{"formula": "amorphous SiO2 surface bearing 4.1 OH groups per nm²", "case": "reaction O-[C3H9Si]* + MoCl5 → O-MoCl4* + [C3H9Si]Cl at a full inhibitor layer of (dimethylamino)trimethylsilane (bound by SiMe3(NMe2) + H* → SiC3H9* + C2H7N; 2.8 per nm²), less one molecule per cell,, lateral cell area: 1.45 nm²", "xc": "r²SCAN+rVV10", "remark": "not checked against measurements; one patch of a glass that a learned potential made; the slab has a lower form", "final-state energy with products adsorbed, relative to reactants at infinite separation [eV]": -0.32, "reaction energy between isolated reactants and isolated products [eV]": -0.05}